{"compound": "wurtzite AlN with Sc on 25% of the cation sites", "system": "(0001) film at -2% biaxial strain, one quasi-random Al36Sc12N48 cell, uniform polarization reversal through the layered hexagonal structure", "method": "r²SCAN", "spontaneous polarization P_s (half the switched charge along c) [μC/cm²]": 128.7}
{"compound": "defective WZ Al₀.₈₃Sc₀.₁₇N ([V_cation] = 4.17% of cation sites, [V_N] = 4.17% of N sites, mutually compensating)", "system": "stress-free, one Al₃₈Sc₈N₄₆ SQS, homogeneous ferroelectric reversal along the path through the layered-hexagonal nonpolar reference", "method": "r²SCAN", "spontaneous polarization P_s (half the switched charge along c) [μC/cm²]": 103.6}
{"compound": "wurtzite-structure GaN with 33.3% of its cation sites occupied by Y", "system": "(0001) film with ε_xx = ε_yy = 0% in the film plane, one Ga₃₂Y₁₆N₄₈ SQS supercell, all dipoles reversed together via the layered hexagonal structure", "method": "LDA", "spontaneous polarization P_s (half the switched charge along c) [μC/cm²]": 107.8}
{"compound": "wurtzite AlN:Sc with 41.7% cation substitution and Sc columns running along the c axis", "system": "homogeneous ferroelectric switching via the layered hexagonal (h-BN-like) state, Al₂₈Sc₂₀N₄₈ supercell, zero external stress", "method": "LDA", "spontaneous polarization P_s (half the switched charge along c) [μC/cm²]": 95.4}